Formula  Symmetry  System  Theory  Remark  Result
polar Pca2₁ ZrO2 containing Er on 6.25% of cation sites together with compensating O-site vacancies on 1.56% of O sites  -  0% biaxially strained (111) film, disorder represented by a single Zr30Er2O63 SQS, concerted polarization flip via Pbcm as the oxygens pass between cations from one side of their plane to the other  r²SCAN+rVV10  this method missed its lab check; real films switch at far lower fields  forward-switching intrinsic Ec, from the steepest gradient of the energy–polarization path 15.9 MV/cm; ideal coercive field from the steepest point of the switching energy profile, backward 14.3 MV/cm
interstitial carbon near the interfaces of SiO2 with the two polar faces of 4H-SiC (model 3)  -  0.6 Å into the amorphous SiO2 from interface 2, the C face, (000-1), of 4H-SiC against SiO2, bonded to 1 C + 1 O at charge +2, bonded to 1 C + 1 H + 2 Si at charge -2  DFT-r2SCAN  one site in one model; shallow levels aren't counted; includes a wider rearrangement of the stack; the defect moves or rebonds away from this site  stable charge state at the VBM of 4H-SiC 1 e; defect charge state with the Fermi level at the conduction band edge of 4H-SiC -1 e
H-passivated GaN(000-1)  -  neutral Y atom on Ga's site, 75% H coverage of the top-layer atoms, lateral cell area 1.05 nm²  r²SCAN+rVV10  includes a rearrangement of the surface  atoms-in-molecules charge of Y, fourth atomic layer 2.00 e
wurtzite GaN  P63mc  Mn on Ga's site next to interstitial N, charge -1, spin 2, about Cs symmetry, nucleus: Mn with 5 N at 1.92 to 2.12 Å, part of the defect and with the most spin  r²SCAN on HSE06 geometries  transition-metal guests' couplings missed their lab check; the orbital term is left out, and may be large  ⁵⁵Mn Fermi contact parameter -75.7 MHz; uniaxial hyperfine parameter b of manganese-55 (defined by A∥ = a + 2b) 21.9 MHz